gaseous Zr(NCO)(NMe2)3, name: tris(dimethylamido)(isocyanato)zirconium by G0W0@ωB97X-D3(BJ)//ωB97X-D3(BJ) (remark: not checked against measurements) → binding energy of occupied level 19 (counted from the highest, with levels of like energy grouped) 36.2 eV
gaseous Zn(EtCp), name: (ethylcyclopentadienyl)zinc by G0W0@ωB97X-D3(BJ)//ωB97X-D3(BJ) (remark: not checked against measurements) → binding energy of occupied level 19 (counted from the highest, with levels of like energy grouped) 24.6 eV, binding energy of occupied level 20 (counted from the highest, with levels of like energy grouped) 26.8 eV
gaseous MoCl5(NMe3), name: pentachloro(trimethylamine)molybdenum by G0W0@ωB97X-D3(BJ)//ωB97X-D3(BJ) (remark: not checked against measurements) → binding energy of occupied level 19 (counted from the highest, with levels of like energy grouped) 16.9 eV, binding energy of occupied level 20 (counted from the highest, with levels of like energy grouped) 17.5 eV, binding energy of occupied level 21 (counted from the highest, with levels of like energy grouped) 20.9 eV, binding energy of occupied level 22 (counted from the highest, with levels of like energy grouped) 23.7 eV, binding energy of occupied level 23 (counted from the highest, with levels of like energy grouped) 24.1 eV, binding energy of occupied level 24 (counted from the highest, with levels of like energy grouped) 24.6 eV
gaseous EtCp, name: ethylcyclopentadienyl radical by G0W0@ωB97X-D3(BJ)//ωB97X-D3(BJ) (remark: not checked against measurements) → binding energy of occupied level 19 (counted from the highest, with levels of like energy grouped) 24.8 eV, binding energy of occupied level 20 (counted from the highest, with levels of like energy grouped) 26.7 eV
gaseous TaCl4(NSi2H6), name: tetrachloro(disilylamido)tantalum by G0W0@ωB97X-D3(BJ)//ωB97X-D3(BJ) (remark: not checked against measurements) → binding energy of occupied level 19 (counted from the highest, with levels of like energy grouped) 25.2 eV, binding energy of occupied level 20 (counted from the highest, with levels of like energy grouped) 26.2 eV